NpGaGe2 [P4/mmm] by DFT-r2SCAN → volumetric mass density 9.74 g/cm3, decomposition energy ΔEd (compound minus competing phases) 19 meV/atom, crystal binding energy relative to isolated atoms 4.14 eV atom⁻¹, D(EF) 0.65 per eV per atom
Hg8Cd7TiTe8S8 [P1] by r²SCAN+rVV10 → volumetric mass density 6.52 g/cm3, decomposition energy ΔEd (compound minus competing phases) 144 meV/atom, crystal binding energy relative to isolated atoms 2.42 eV atom⁻¹
SrSnO3 [R-3] by DFT-r2SCAN → volumetric mass density 5.74 g/cm3, decomposition energy ΔEd (compound minus competing phases) 64 meV/atom, crystal binding energy relative to isolated atoms 5.13 eV atom⁻¹; vs experiment: SrSnO3 (perovskite, Pnma): density 6.434 g/cm³ (from unit-cell volume)
Ba4Ir2O9 [P-3m1] by DFT-r2SCAN → volumetric mass density 7.50 g/cm3, decomposition energy ΔEd (compound minus competing phases) 25 meV/atom, crystal binding energy relative to isolated atoms 5.27 eV atom⁻¹, D(EF) 0.17 per eV per atom
Ag16In8B8SeS31 [P1] by DFT-r2SCAN → volumetric mass density 4.86 g/cm3, decomposition energy ΔEd (compound minus competing phases) 26 meV/atom, crystal binding energy relative to isolated atoms 3.71 eV atom⁻¹
In3SbS2 [Cc] by r²SCAN+rVV10 → volumetric mass density 5.22 g/cm3, decomposition energy ΔEd (compound minus competing phases) 153 meV/atom, crystal binding energy relative to isolated atoms 3.18 eV atom⁻¹
Ti4AlC3 [P63/mmc] by DFT (LDA) → volumetric mass density 4.58 g/cm3, decomposition energy ΔEd (compound minus competing phases) 1 meV/atom, D(EF) 0.24 per eV per atom
SrRh3Ge2 [P6/mmm] by r²SCAN+rVV10 → volumetric mass density 8.61 g/cm3, decomposition energy ΔEd (compound minus competing phases) -47 meV/atom, crystal binding energy relative to isolated atoms 5.35 eV atom⁻¹, D(EF) 0.32 per eV per atom
Ba3MoN3 [R-3] by DFT-r2SCAN → volumetric mass density 5.67 g/cm3, decomposition energy ΔEd (compound minus competing phases) 59 meV/atom, crystal binding energy relative to isolated atoms 4.60 eV atom⁻¹, D(EF) 0.44 per eV per atom
La2AuP2O [C2/m] by DFT-r2SCAN → volumetric mass density 7.22 g/cm3, decomposition energy ΔEd (compound minus competing phases) -58 meV/atom, crystal binding energy relative to isolated atoms 5.44 eV atom⁻¹, D(EF) 0.03 per eV per atom
α-SnSe [Pnma] by rev-vdW-DF2 → volumetric mass density 6.02 g/cm3, decomposition energy ΔEd (compound minus competing phases) -93 meV/atom; vs experiment: density 6.18 g/cm³ (orthorhombic distorted rock salt, 300 K)
Cu8In4Al4PTe15 [P1] by HSEsol → volumetric mass density 5.71 g/cm3, decomposition energy ΔEd (compound minus competing phases) 36 meV/atom
K3BiO4 [P-1] by DFT-r2SCAN → volumetric mass density 4.28 g/cm3, decomposition energy ΔEd (compound minus competing phases) -43 meV/atom, crystal binding energy relative to isolated atoms 3.46 eV atom⁻¹
Hg3BeS4 [I-42m] by DFT-r2SCAN → volumetric mass density 6.84 g/cm3, decomposition energy ΔEd (compound minus competing phases) 50 meV/atom, crystal binding energy relative to isolated atoms 2.56 eV atom⁻¹
Ti5N4 [I4/m] by DFT-r2SCAN → volumetric mass density 5.19 g/cm3, crystal binding energy relative to isolated atoms 6.54 eV atom⁻¹, D(EF) 0.47 per eV per atom
titanium nitride by revTPSS → volumetric mass density 5.43 g/cm3, D(EF) 0.40 per eV per atom; vs experiment: density 5.43 g/cm³ (face-centred cubic)
ErMn2Ge2 [I4/mmm] by r²SCAN+rVV10 → volumetric mass density 7.99 g/cm3, decomposition energy ΔEd (compound minus competing phases) -37 meV/atom, D(EF) 0.51 per eV per atom
Ni4SnSb12 [Im-3] by r²SCAN+rVV10 → volumetric mass density 7.70 g/cm3, decomposition energy ΔEd (compound minus competing phases) 67 meV/atom, crystal binding energy relative to isolated atoms 3.39 eV atom⁻¹, D(EF) 0.55 per eV per atom
LaPdSb2 [P4/nmm] by r²SCAN+rVV10 → volumetric mass density 7.93 g/cm3, decomposition energy ΔEd (compound minus competing phases) 10 meV/atom, crystal binding energy relative to isolated atoms 4.56 eV atom⁻¹, D(EF) 0.68 per eV per atom
otavite (cadmium carbonate) by r²SCAN+rVV10 → volumetric mass density 5.05 g/cm3, decomposition energy ΔEd (compound minus competing phases) -192 meV/atom, crystal binding energy relative to isolated atoms 5.06 eV atom⁻¹; vs experiment: density 5.0265 g/cm³ (calcite type (otavite), 299 K, X-ray diffraction)
Li3HoP2 [P-3m1] by DFT-r2SCAN → volumetric mass density 4.32 g/cm3, decomposition energy ΔEd (compound minus competing phases) -1 meV/atom
MoB3 [R-3m] by DFT-r2SCAN → volumetric mass density 5.83 g/cm3, decomposition energy ΔEd (compound minus competing phases) 2 meV/atom, crystal binding energy relative to isolated atoms 6.39 eV atom⁻¹, D(EF) 0.11 per eV per atom
SrPdSn3 [I4mm] by DFT-r2SCAN → volumetric mass density 6.94 g/cm3, decomposition energy ΔEd (compound minus competing phases) -16 meV/atom, crystal binding energy relative to isolated atoms 3.70 eV atom⁻¹, D(EF) 0.36 per eV per atom
α-NbO2 [I41/a] by DFT-r2SCAN → volumetric mass density 5.88 g/cm3, decomposition energy ΔEd (compound minus competing phases) -20 meV/atom, crystal binding energy relative to isolated atoms 6.83 eV atom⁻¹; vs experiment: density 5980 kg/m³, cohesive energy 6.9272 eV per atom (tetragonal, 0 K)